First-principles data

intermetallic Zr2V3Al (R-3m, No. 166), neutral vanadium-on-Al antisite, 24-atom cell, from the pure elements by HSE06 (remark: doubtful: it includes the strain energy of another functional's geometry) -> defect formation energy 0.5 eV
intermetallic Mg2Pd5Al (Pbam, No. 55), (100)-oriented surface, 8.1 Å film by HSE06 -> DOS near EF (about ±0.2 eV) 0.281 states/eV per atom
YScAlInN4 (P2/m), neutral Sc-on-Al antisite, 32-atom cell by GW (G0W0 from HSE06) -> calculated max. energy gap near EF 2.360 eV, calculated energy gap between occupied and unoccupied states 2.360 eV
intermetallic Cu4ZnSn (F-43m, No. 216) by MS-PBEl -> DOS near EF (about ±0.4 eV) 0.255 states/eV per atom
strontium copper arsenide SrCuAs, (11-20) slab, about 8 Å thick (on the ordered crystal's own axes), with Bi for the outermost As by TM -> work function φ 3.3 eV
Sn7Ge2Si5 (Imm2, No. 44), Sn-site Al (site 6 of 7), 1 in 14 by SevenNet-l3i5 (machine-learned potential) -> substitution energy E_sub -0.1 eV
Ca5LaN4 (C2/m), (100) surface, 22.7 Å film by r2SCAN+SOC -> DOS near EF (about ±0.2 eV) 0.293 states/eV per atom
hexagonal Ni3Sn, (10-10)-oriented surface, 13.6 Å film by r2SCAN -> DOS near EF (about ±0.2 eV) 0.868 states/eV per atom
Ti6Ta2Mo (P-3), (11-20) surface, 15.7 Å film by rev-vdW-DF2 -> work function φ 3.6 eV
intermetallic V2Ir3Zn (P4/mmm, No. 123), (101)-oriented surface, 10.7 Å film by r2SCAN+SOC -> DOS near EF (about ±0.2 eV) 0.752 states/eV per atom
palladium indium antimonide Pd6InSb (P-6m2, No. 187), In-site Pb, 1 in 6 by HSE06 -> substitution energy E_sub 0.8 eV
Mg2Ta4Se3S5 (Pm, No. 6) by PBEsol (remark: doubtful: the gap is so narrow that the bands may be inverted) -> electron band mass 0.63 mₑ
intermetallic CoCuSn4 (P4/mmm, No. 123), (101)-oriented surface, 14.4 Å film by OFR2 -> DOS near EF (about ±0.2 eV) 0.485 states/eV per atom
Ti2CrN3 (C2/m) by r2SCAN+rVV10 (remark: doubtful: it includes the strain energy of another functional's geometry) -> heat of formation -1.6 eV per atom
Ta2BSe2 (R-3m), sheet, 3 layers by HISS (remark: doubtful) -> work function φ 5.5 eV
intermetallic Mo3Cu4Al4 (Cm, No. 8), neutral missing Al atom (site 1 of 4), 33-atom cell by r2SCAN -> DOS near EF (about ±0.4 eV) 0.526 states/eV per atom
Ti2CrCN2 (Immm, No. 71), (010)-oriented surface, 8.3 Å film by PBEsol -> work function φ 3.7 eV
Bi2Ge3O9 (P63/m), Ti substituting for Bi, 1 in 4 by r2SCAN+D3(BJ)-ATM -> net spin magnetisation per cell 1 μB, maximum spin magnetic moment on a single atom 0.620 μB
intermetallic La2Au4ZnGa3 (C222, No. 21) by SG4 -> DOS near EF (about ±0.4 eV) 0.568 states/eV per atom
zircon-type holmium(III) phosphate, (110)-oriented surface, 4.9 Å film by HSE06 -> EA 2.6 eV
intermetallic Y4Ir4Ga (C2/m, No. 12) by TM -> DOS near EF (about ±0.4 eV) 0.589 states/eV per atom
intermetallic V3Cr (P4/mmm, No. 123), (110)-oriented surface, 8.2 Å film by SG4 -> DOS near EF (about ±0.2 eV) 1.250 states/eV per atom
palladium gold telluride Pd5Au2Te (C2/m, No. 12), Pd-site Cu (next to 8 Pd and 4 Te), 1 in 20 by SOGGA -> substitution energy E_sub 0.0 eV
intermetallic SrMg6La5 (Immm, No. 71) by HSE06 (remark: doubtful: it includes the strain energy of another functional's geometry) -> heat of formation -0.1 eV per atom